DFT results

Compound  Symmetry  Case  Method  Remark  Net spin moment of the cell [μB]  Largest spin moment on one atom [μB]
ordered In₀.₅Al₀.₂₅Ga₀.₂₅S₀.₂₅Se₀.₇₅  P3m1  germanium substitutional on aluminum, 1 in every 4 substituted  r²SCAN+rVV10  doubtful: the moment doesn't fit the electron count, so bands are partly filled on this k-mesh  0.556  0.103